Calculated properties

r2SCAN run on a-InGaZnO4 (cooling rate 3 K/ps), In atom (bonded to 6 O; 1.90 Å from the defect) at an O vacancy (charge +2; the missing O was bonded to 3 In; nearest metals In at 1.9 Å, In at 2.3 Å, In at 2.3 Å, Ga at 3.0 Å and Ga at 3.5 Å) (remark: such values missed their lab check, which had only other elements; a learned potential made the glass) finished: ¹¹⁵In quadrupolar coupling constant C_Q = 157 MHz, asymmetry parameter η of the electric field gradient tensor = 0.47